First-principles data

Task: estimate the GGA-PBEsol result for a (100) film of AgCu2Sn (about 9 Å thick (on the ordered crystal's own axes), with Al for the outermost Sn).
Answer: work function Φ 4.70 eV

Q: What does GGA-PBEsol give for a phosphorus substitutional on selenium in a sheet of WSe2 (tungsten(IV) selenide) (1 in every 24 substituted) (remark: doubtful: the k-mesh, or the interpolation on it, may be too coarse)?
A: The work function Φ is 5.17 eV.

Q: What does r²SCAN give for the (010) surface plane of TiZrHfN3 (Imm2) (slab thickness = 4.5 Å)?
A: The work function Φ is 2.68 eV.

Task: estimate the GGA-PBEsol result for the (010) surface plane of Pt3Sc2Si2 (Pbam) (slab thickness = 4.3 Å).
Answer: work function Φ 3.86 eV

Task: estimate the r²SCAN result for the (110) surface of L10 PdAu (P4/mmm) (8.0 Å film).
Answer: work function Φ 5.31 eV

Task: estimate the GGA-PBE result for the (11-20) surface plane of Nb2C (niobium subcarbide) (P-3m1) (slab thickness = 6.3 Å).
Answer: work function Φ 3.35 eV

Q: What does r²SCAN give for a film, in (110) orientation, of ZrRu (thickness ≈ 11 Å, Pt substituted for the outermost Ru)?
A: The work function Φ is 3.90 eV.

Q: What does PBE+D3 give for the (010) surface plane of Al3Zn2 (Immm) (slab thickness = 14.2 Å)?
A: The work function Φ is 3.82 eV.

Q: What does GGA-PBEsol give for the (11-20) surface plane of Co3Fe (P-6m2) (slab thickness = 4.9 Å) (remark: doubtful: the cells may differ in a second way, such as a distortion that only some of them made, so their differences needn't come from the stated change)?
A: The work function Φ is 4.41 eV.

Q: What does GGA-PBEsol give for the (100) surface plane of NbAs2 (niobium diarsenide) (C2/m) (slab thickness = 16.4 Å)?
A: The work function Φ is 4.80 eV.

Task: estimate the optB86b-vdW result for the (100) surface of WGe2 (I4/mmm) (5.0 Å film).
Answer: work function Φ 4.85 eV

Q: What does rev-vdW-DF2 give for the (110) surface plane of Nb2TiCN2 (I4mm) (slab thickness = 6.6 Å)?
A: The work function Φ is 3.53 eV.